First-principles data

Within DFT-PBEsol, hexagonal Sc₃AlN (space group #194) is found to have a ΔEf of -1.04 eV per atom.
tetragonal BaZn₂Sb (space group #99) was studied in SCAN+rVV10, where its ΔEf equals -0.24 eV per atom.
Within DFT (LDA), orthorhombic ordered Mg₀.₂₅Cd₀.₂₅Zn₀.₅Te (space group #38) is found to have a ΔEf of -0.39 eV per atom.
orthorhombic KIO₃ (space group #31) was studied in MACE-MPA-0 (machine-learned potential), where its ΔEf equals -1.16 eV per atom. In the lab, KIO3 (P1) shows a formation enthalpy of -501.4 kJ/mol, or -1.039 eV/atom (298 K).
hexagonal V₂N was studied in DFT (LDA) (remark: doubtful: it includes the strain energy of another functional's geometry), where its ΔEf equals -1.27 eV per atom. In the lab, V2N (P-31m) shows a formation enthalpy of -264.5 kJ/mol (298 K).
tetragonal ordered Pt₂Ge₀.₅Si₀.₅ (space group #99) was studied in DFT (LDA), where its ΔEf equals -0.45 eV per atom.
tetragonal TaSb₂ (space group #129) was studied in TPSS, where its ΔEf equals 0.18 eV per atom.
Within DFT-r2SCAN, monoclinic CdAu₂Sn (space group #6) is found to have a ΔEf of -0.15 eV per atom.
Ti4Ru3Al (space group Pmmm) was studied in WC (remark: doubtful: it includes the strain energy of another functional's geometry), where its ΔEf equals -0.62 eV per atom.
Within DFT (LDA), hexagonal Ag₃Cu₂In (space group #187) is found to have a ΔEf of 0.13 eV per atom.
orthorhombic Ga₅AlP₄Sb₂ (space group #25) was studied in DFT-PBEsol, where its ΔEf equals -0.28 eV per atom.
B2Cl3I3 (space group P-6) was studied in optPBE-vdW, where its ΔEf equals -0.75 eV per atom.
monoclinic AuZn₂ (space group #12) was studied in WC, where its ΔEf equals -0.17 eV per atom.
Within rev-vdW-DF2, tetragonal TaTiPd₂ (space group #99) is found to have a ΔEf of -0.47 eV per atom.
hexagonal ordered BaZnSi₀.₅Sn₀.₅ (space group #187) was studied in DFT-HSE06, where its ΔEf equals -0.49 eV per atom.
Within PET-MAD-S 1.6 (machine-learned potential), orthorhombic Al₆P₅As (space group #21) is found to have a ΔEf of -0.71 eV per atom.
Within DFT-HSE06, trigonal HgAlSI (space group #156) is found to have a ΔEf of -0.68 eV per atom.
Na4ZnAs2 (space group R-3m) was studied in DFT (LDA) (remark: doubtful: it includes the strain energy of another functional's geometry), where its ΔEf equals -0.38 eV per atom.
hexagonal ordered V₂Si₀.₅Sn₀.₅C (space group #187) was studied in DFT-HSE06, where its ΔEf equals -0.53 eV per atom.
Within SCAN+rVV10, Ba2ZrTiO6 (space group Fm-3m) (remark: doubtful: it includes the strain energy of another functional's geometry) is found to have a ΔEf of -3.65 eV per atom.
Within r2SCAN+SOC, monoclinic Ca₄PSbBr₂ (space group #10) is found to have a ΔEf of -1.73 eV per atom.
Within MACE-MPA-0+D3(BJ) (machine-learned potential), rhombohedral B₇As₂Sb₅ (space group #160) is found to have a ΔEf of 0.30 eV per atom.
Within PET-MAD-S 1.6 (machine-learned potential), AuAlS2 (space group I-42d) is found to have a ΔEf of -0.73 eV per atom.
Within DFT-r2SCAN, tetragonal Mg₂SnSe₄ (space group #121) is found to have a ΔEf of -0.99 eV per atom.